- C₄H₁₀N₁₂O₈ (No. 15): r²SCAN+rVV10 electron band mass 8.80 m₀
- AuZn4Ga (Imma): r2SCAN interband ε2 at 3 eV 15, interband ε2 at 5 eV 2.8
- In₃Lu₅ (No. 193): r2SCAN electron occupation of the 5d subshell per lutetium atom 2.0, Lu 5d-band center vs. EF (occupied states) -1.53 eV, electron occupation of the 4f subshell per lutetium atom 14, Lu 4f-band center vs. EF (occupied states) -5.13 eV, electron occupation of the 5s subshell per indium atom 1.1, In 5s-band center vs. EF (occupied states) -5.58 eV
- Co₄Sc₅Sn (No. 123): r2SCAN mean Bader basin volume V_Bader of Sc 11.2 Å^3, mean Bader basin volume V_Bader of Co 21.2 Å^3, mean Bader basin volume V_Bader of Sn 29.1 Å^3